DFT results

According to DFT-r2SCAN, KNaBe2F6 in C2/c has an effective mass of electrons of 0.61 m_e.

At the r2SCAN+rVV10 level, SrP4 in P21/c shows a modulus of rigidity of 20.0 GPa, a modulus of elasticity in tension of 52.7 GPa, a Poisson's ratio of 0.32, a ρ of 2.80 g/cm3, an inverse volume compressibility of 47.3 GPa and a universal anisotropic index of 1.1.

According to r2SCAN+rVV10, niobium triselenide (NbSe3) in P21/m has an ωp of 4.57 eV, a vF,rms of 7.56 ×10⁵ m/s, an interconnect figure of merit ρλ of 20.6 ×10⁻¹⁶ Ω m², a minimum plasma frequency of 1.55 eV, a plasma frequency along the direction where it is highest of 7.10 eV and a resistivity–mean free path product along the best axis of 10.7 ×10⁻¹⁶ Ω m².

At the DFT-r2SCAN level, RbZn2(BO3)Cl2 in R32 shows a Pugh's ductility index (B/G) of 2.46, a longitudinal wave velocity of 4.27 km s⁻¹, a S-wave velocity VS of 2.19 km s⁻¹, an average acoustic velocity of 2.45 km s⁻¹, a TD of 262 K and a minimum lattice thermal conductivity of 0.62 W/(m·K).

At the DFT-r2SCAN level, Sc3Al in Immm shows an imaginary part of the dielectric constant due to interband transitions at 3 eV of 11 and an imaginary part of the dielectric constant due to interband transitions at 5 eV of 5.3.

At the DFT-r2SCAN level, Rh2MoO6 in P42/mnm shows a Vzz(Rh) of 3.01 ×10²¹ V/m², an EFG asymmetry (Rh) of 0.85, a Vzz(Mo) of 1.77 ×10²¹ V/m², an EFG asymmetry (Mo) of 0.67, a magnitude of the Mo quadrupole coupling constant of 0.943 MHz and a highest ν_NQR(Mo) of 0.264 MHz.

At the DFT-r2SCAN level, La4CoAg3 in P4/mmm shows a modulus of rigidity of 19.0 GPa, a modulus of elasticity in tension of 51.1 GPa, a Poisson's ratio of 0.34, a ρ of 7.36 g/cm3, an inverse volume compressibility of 53.3 GPa and a universal anisotropic index of 0.39.

According to DFT-r2SCAN, La2InGa2 in P4/mbm has an ωp of 2.66 eV, a vF,rms of 3.20 ×10⁵ m/s, an interconnect figure of merit ρλ of 24.3 ×10⁻¹⁶ Ω m², a minimum plasma frequency of 2.66 eV, a plasma frequency along the direction where it is highest of 2.67 eV and a resistivity–mean free path product along the best axis of 22.0 ×10⁻¹⁶ Ω m².

According to DFT-r2SCAN, Y6VO12 in R-3 has an ωp of 0.72 eV, a vF,rms of 0.72 ×10⁵ m/s, an interconnect figure of merit ρλ of 74.7 ×10⁻¹⁶ Ω m², a minimum plasma frequency of 0.61 eV, a plasma frequency along the direction where it is highest of 0.76 eV and a resistivity–mean free path product along the best axis of 65.1 ×10⁻¹⁶ Ω m².

At the DFT-r2SCAN level, Sr2Mg3ZnSn4 in P-4m2 shows an optical absorption per unit volume of a small spherical particle in water between 400 and 700 nm of 9.6 μm²/μm³ and an optical absorption per unit volume of a small spherical particle in water between 700 and 1350 nm of 7.3 μm²/μm³.

According to r2SCAN+rVV10, SrSb3 in C2/m has a CIE L* of 76, an a* coordinate in CIELAB color space of -1, a colour coordinate b* of -2 and a chroma in the CIE L*a*b* colour space of 2.

According to r2SCAN+rVV10, CrP2S7 in C2 has a calculated VBM-to-CBM gap of the insulating spin channel of 2.08 eV.

According to r2SCAN+rVV10, Na5USe5 in C2/m has an effective mass of electrons of 4.70 m_e.

According to r2SCAN+U, Mg6ZnCrO8 in P4/mmm has an ωp of 1.85 eV, a vF,rms of 4.58 ×10⁵ m/s, an interconnect figure of merit ρλ of 67.9 ×10⁻¹⁶ Ω m², a minimum plasma frequency of 0.72 eV, a plasma frequency along the direction where it is highest of 2.21 eV and a resistivity–mean free path product along the best axis of 47.9 ×10⁻¹⁶ Ω m².

According to DFT-r2SCAN, C6H6CaCl2N2O in Pc has a non-SOC r2SCAN band gap of 3.95 eV.

At the DFT-r2SCAN level, LaMg11 in I41/amd shows a V/N of 24.5 Å³/atom.

At the r2SCAN+rVV10 level, C17H19ClN2O3 in C2 shows a number of electrons in occupied 2p states per C atom of 2.8, a barycentre of the filled part of the C 2p band referenced to the valence band edge Ev of -5.23 eV, a number of electrons in occupied 1s states per H atom of 0.6, a barycentre of the filled part of the H 1s band referenced to the valence band edge Ev of -6.12 eV, a number of electrons in occupied 2p states per O atom of 4.4 and a barycentre of the filled part of the O 2p band referenced to the valence band edge Ev of -4.32 eV.

At the DFT-r2SCAN level, ScAg2In in P63/mmc shows a mean Bader atomic volume of scandium of 12.7 Å^3, a mean Bader atomic volume of silver of 22.7 Å^3 and a mean Bader atomic volume of indium of 22.8 Å^3.

According to DFT-r2SCAN, Mg3Au in P63/mmc has a compression modulus of 64 GPa.

According to DFT-HSE06, Sc6GeTe2Se3 in C2/m has a calculated energy gap including spin-orbit interaction of 0.00 eV.

According to DFT-r2SCAN, Y12Ge5S28 in P1 has a ΔE(VB1–VB2) of 0.01 eV.

At the DFT-r2SCAN level, Ni2PdTe2 in C2/c shows a V/N of 17.9 Å³/atom.

According to r2SCAN+rVV10, C2H6Cd3I6N2O2 in Pnnm has a closest N–H contact distance of 1.01 angstrom, a closest C–H contact distance of 1.10 angstrom, a closest C–O contact distance of 1.25 angstrom, a closest Cd–O contact distance of 2.32 angstrom, a closest H–I contact distance of 2.76 angstrom and a closest Cd–I contact distance of 2.92 angstrom.

At the DFT-r2SCAN level, BaZnSbF in P4/nmm shows a mean Bader effective charge QB of Ba of 1.56 e, a mean Bader effective charge QB of Zn of 0.36 e, a mean Bader effective charge QB of Sb of -1.04 e and a mean Bader effective charge QB of F of -0.87 e.